Calculated properties

At the r2SCAN molecular dynamics level, the recoil ejection of F from the surface of aminated monoclinic HfO2(001), with 3.8 bridging NH2 and 3.8 bridging OH per nm², then modified (added HF: 5.7 per nm²) (kick along the outward normal to the F atom, which has 1 F-Hf bond to the surface and lies 2.32 Å below the highest atom, 1.06 nm² cell at 0 K, one trajectory after a recoil of 8.616 eV) (remark: the fragment may still share charge with the slab where its flight was stopped) shows a restoring force F acting on the recoiling F atom at 47.23 fs of 0.64 eV/Å, a restoring force F acting on the recoiling F atom at 54.31 fs of 0.70 eV/Å, a restoring force F acting on the recoiling F atom at 63.16 fs of 0.52 eV/Å, a restoring force F acting on the recoiling F atom at 70.66 fs of 0.51 eV/Å and a restoring force F acting on the recoiling F atom at 79.66 fs of 0.39 eV/Å.